HSE predicts that an O vacancy in the near-interface region of crystalline monoclinic ZrO₂(001) on amorphous SiO₂ (in monoclinic ZrO₂, 0.8 Å from interface 2, at a 2-Zr coordinated site) (remark: one site in one model; this method missed its lab check) has an isotropic hyperfine coupling constant A_iso of the 91Zr nucleus with the most spin density, charge state -1 of -29.8 MHz.
HSE gives V_O near the interface of orthorhombic Hf₀.₅Zr₀.₅O₂ with its (100) face on amorphous Al₂O₃ (2.1 Å into orthorhombic Hf₀.₅Zr₀.₅O₂ from interface 2, site bonded to 1 Hf + 2 Zr) (remark: one site in one model; this method missed its lab check) an isotropic hyperfine coupling constant A_iso of the 91Zr nucleus with the most spin density, charge state +1 of -241.9 MHz.
HSE predicts that O vacancy with added H near the amorphous ZrO₂/amorphous Al₂O₃ interface (at a depth of 0.6 Å in amorphous ZrO₂ from interface 1) (remark: one site in one model; the passivant doesn't stay bonded at the defect; its depth differs with its charge; this method missed its lab check) has an isotropic hyperfine coupling constant A_iso of the 91Zr nucleus with the most spin density, charge state +2 of -331.5 MHz.
HSE predicts that interstitial H near the interfaces of ZrO₂ on an interfacial SiO₂ layer on Si(001) (0.7 Å into amorphous SiO₂ from interface 2, the first SiO₂/ZrO₂ interface, bonded to 1 O at charge +1 and to 2 Zr at charge -1) (remark: one site in one model; the H stays a proton, with its electrons on the stack's own atoms; this method missed its lab check) has an isotropic hyperfine coupling constant A_iso of the 91Zr nucleus with the most spin density, charge state 0 of -142.8 MHz.